First-principles data

Q: What does RPBE on rescaled r2SCAN geometries give for a freestanding 1.06-nm-thick (011̄2)-oriented thin film of Al₃Pt₂ in P3̄m1, no. 164 (15 atomic layers) (remark: this method missed its lab check on elements' work functions)?
A: The WF is 4.49 eV.

Q: What does HSE06 on r2SCAN geometries give for an O atom (bonded to 2 In and 2 Ga; 3.06 Å from the defect) at interstitial H (charge +1; as a hydroxyl; nearest metals Ga at 2.5 Å, Ga at 2.5 Å, Zn at 2.9 Å, In at 3.0 Å and In at 3.9 Å) in a-InGaZnO (In:Ga:Zn = 1:2:1) (remark: such values missed their lab check; a learned potential made the glass)?
A: The nuclear quadrupole coupling constant C_Q of ¹⁷O is -3.02 MHz.

Task: estimate the ωB97M-V/SMD//B3LYP-D4 result for the transition state in the aqueous cleavage of the Si-Si bond of SiH2(SiH3)-SiH3 (a cluster model of silicon) by water (2 further explicit waters, in pure water, direct path with no adduct; at this point: Si-O forms, Si-Si breaks and H transfer).
Answer: Wiberg bond order between the central Si and the leaving Si 0.37, intrinsic atomic orbital (IAO) charge on the Si center 0.70 e, IAO charge on the leaving Si -0.13 e and Wiberg index of the developing Si···O bond 0.62

Q: What does r2SCAN on r2SCAN+rVV10 geometries give for a C atom (in C5MoO5; bonded to O and Mo; one of 3 alike) of the adsorbed product of the step Mo(CO)6 → Mo(CO)5* + CO* on bare Co(0001) slab (coverage 1.19 per nm²) (remark: the product may have lower forms)?
A: The initial-state Bader charge of C (no core hole) is 0.91 e, the Bader charge of C with the core hole (hole charge included) is 0.27 e, the site-resolved C spin moment in the electronic ground state is 0.01 Bohr magnetons, the C local spin moment in the core-ionized state is 0.17 Bohr magnetons, the increase in the adsorbate's Bader electron population with the core hole (an overestimate of the charge transfer) is 0.95 and the max–min spread in initial-state C 1s chemical shifts among like atoms is 0.28 eV.

Q: What does r2SCAN-D4//ωB97X-D3(BJ) give for the protonolysis reaction MoBr₄(g) + N₂H₄(g) → Mo(NH₂NH)Br₃(g) + HBr(g) (remark: the same calculation in ωB97M-V missed its lab check on transition metals' reaction enthalpies)?
A: The 298 K reaction enthalpy is -1.2 kJ/mol.

Task: estimate the optB88-vdW//rev-vdW-DF2 result for CF₃C(O)O(a) → CF₂C(O)O(a) + F(a) on the Rh(100) facet (remark: the same calculation in rev-vdW-DF2 missed its lab check).
Answer: energy barrier for the surface reaction from the adsorbed initial state 1.12 eV

Q: What does RPBE on r2SCAN+rVV10 geometries give for a shorted capacitor of polar (Pca21) Hf0.5Zr0.5O2 (001) between Hf(0001) electrodes (8 cation planes thick, ordered alloy, hcp Hf strained to fit the film, abrupt single-domain model, polarization counted from cubic fluorite) (remark: not checked against measurements; the electrode is strained by up to 5.1%)?
A: The through-thickness electric field in the film (positive along P, negative against it) is 3.1 MV/cm.

Q: What does r2SCAN+rVV10 give for Au_4 cluster on the clean InP(110) surface (remark: this method missed its lab check; reactions weren't searched for, so a lower one may exist)?
A: The energy of the configuration with broken surface bonds relative to the lowest-energy intact one is -0.50 eV.

Task: estimate the r2SCAN result for polar orthorhombic ZrO₂ (space group Pca2_1) with 6.25% of the cations replaced by Sr and 6.25% by W (stress-free, one quasi-random Zr28Sr2W2O64 cell).
Answer: one third of the trace of the static dielectric tensor at fixed strain 31.3, εaa(0) at fixed strain, a being the long axis 23.4, clamped static relative permittivity along b 33.8 and εc at fixed strain (static, polar axis) 36.7

Q: What does r2SCAN ΔSCF on r2SCAN+rVV10 geometries give for a surface Hf atom (bonded to 4 O, and to 2 Cl of the adsorbate; 0.5 Å below the adsorbate-free surface's top heavy atom) beside intact adsorbed Cl2 on bare monoclinic HfO2(001) (coverage 0.95 per nm²) (remark: its lab check passed, but had no case like this; the surface is metastable, as it has a lower form; partly dissociated, with a bond stretched by over 18%; its calibration, in a metal, may not carry over; at best metastable, as a reacted form is lower; a bond of the surface opens; less sure for a transition metal in a compound)?
A: The Hf 4f7/2 core-level binding energy (CLBE, from the surface's pre-adsorption vacuum level, aligned to one measured peak) is 22.29 eV.

Q: What does HSE06 + transition-state theory with a kT/h prefactor give for a germanium dangling bond back-bonded to three oxygen atoms near the interface of GeO₂ with Ge(001) (3.7 Å into the amorphous GeO2 from interface 2, total charge 0, reaction: Ge-H + HCl → Ge-Cl + H2) (remark: one path at one site in one model; not checked against measurements)?
A: The log10 k_−1 (k_−1 in s⁻¹, reverse step, ZPE-corrected) at 125 °C is -12.6 and the log10 k_−1 (k_−1 in s⁻¹, reverse step, ZPE-corrected) at 400 °C is -2.0.

Q: What does harmonic transition-state theory on RPBE//rev-vdW-DF2 give for the reaction CH3C(CH2)NCCH3* → CH3CNC(CH2)CH2* + H* on Al/Cu-terminated θ-CuAl2(101)?
A: The log₁₀ of the forward rate constant kf (s⁻¹) at 200 °C is 3.4, the log₁₀ of the forward rate constant kf (s⁻¹) at 300 °C is 5.1, the log₁₀ of the forward rate constant kf (s⁻¹) at 400 °C is 6.4 and the log10 kb (s⁻¹ per site, unit coverages) at 300 °C is 5.2.

Q: What does RPBE on r2SCAN geometries give for Cd on P's site in MoP in P-6m2 (remark: not checked against measurements)?
A: The solution energy of Cd relative to bulk Cd and bulk P is 3.87 eV.

Q: What does r2SCAN give for Sn incorporated on the Te sublattice in zinc-blende ZnTe (charge -2)?
A: The onsite force constant Φii of the tin atom along any direction is 10.9 eV/Å².

Task: estimate the transition-state theory with Eckart tunneling on PBE0-D3(BJ)//ωB97X-D3(BJ) result for the gas-phase protolysis TaH3Cp2 + CH3CH2OH → TaH2(CH3CH2O)Cp2 + H2 (remark: the same calculation in ωB97M-V missed its lab check on rates).
Answer: log10 k_HPL at 100 °C (k in cm³/molecule/s) -32.7, log10 k_HPL at 200 °C (k in cm³/molecule/s) -28.9, log10 k_HPL at 300 °C (k in cm³/molecule/s) -26.4 and log10 k_HPL at 400 °C (k in cm³/molecule/s) -24.6

Q: What does PBEsol on HSE06 geometries give for Be incorporated on the Al sublattice in corundum (aluminum oxide) (charge +2, spin 3/2, about C3 symmetry, nucleus: O with 1 Be at 1.58 Å and 3 Al at 1.88 to 2.05 Å, 2.76 Å from the atom with the most spin, mean of 3 alike)?
A: The isotropic ¹⁷O HFCC is -0.63 MHz, the uniaxial hyperfine constant b of the oxygen-17 nucleus (A∥ = a + 2b) is -2.29 MHz, the electric quadrupole interaction constant eQV_zz/h of O-17 is 1.38 MHz and the ∫(ρ↑ − ρ↓) dV over the atom's Voronoi cell is 0.049 electrons.